First-principles data

r2SCAN predicts that PbAgF₈ (P2/m, No. 10) has a calculated Eg^dir of 1.06 eV. HSE06 predicts that MgBaAsF (P4/nmm, No. 129) has a calculated Eg^dir of 2.20 eV and a mass density of 4.56 g/cm^3. r2SCAN+rVV10 gives ZrI₄ (C2/c, No. 15) a calculated Eg^dir of 2.02 eV. HSE06 gives CrK₂F₄ (I4/mmm, No. 139) a calculated Eg^dir of 3.20 eV. HSE06 predicts that K2BaO2 (I-42d) has a calculated Eg^dir of 2.75 eV. HSE06 gives ordered K₀.₅Na₀.₅VO₃ (C2/c, No. 15) a calculated Eg^dir of 4.87 eV. HSE06 gives TlNaCs₂F₆ (Fm-3m, No. 225) a calculated Eg^dir of 5.72 eV. HSE06 predicts that PdNa₂S₂ (Cmc2₁, No. 36) has a calculated Eg^dir of 2.59 eV. HSE06 predicts that MnCuO₃ (P-1, No. 2) has a calculated Eg^dir of 2.53 eV and a mass density of 5.71 g/cm^3. HSE06 predicts that KYW2O8 (P4/nnc) has a calculated Eg^dir of 5.91 eV, a mass density of 5.82 g/cm^3 and an energy above the convex hull of competing phases of 28 meV per atom. In experiments on KYW2O8 (C2/c), the band gap is 4.3 eV (single crystal) and the density is 6.565 g/cm³ (single crystal). HSE06 predicts that α-CsHF₂ has a calculated Eg^dir of 8.62 eV. HSE06 gives MgCaB₄O₈ (C2, No. 5) a calculated Eg^dir of 7.18 eV.